* potassium lead phosphide (K2Pb3P) (R-3m, rhombohedral): r2SCAN+rVV10 (remark: doubtful: it includes the strain energy of another functional's geometry) energy of mixing ΔE_mix (reference states: KPb2 and KP2, both in space group Fd-3m) -45.33 meV per atom
* potassium lead phosphide (KPbP) (Imma, orthorhombic): DFT (PBEsol) (remark: doubtful: it includes the strain energy of another functional's geometry) energy of mixing ΔE_mix (reference states: KPb2 and KP2, both in space group Fd-3m) -20.79 meV per atom